DFT results

At the WC level, the orthorhombic InS (010) surface (10.7 Å thick) shows a workfunction of 4.37 eV.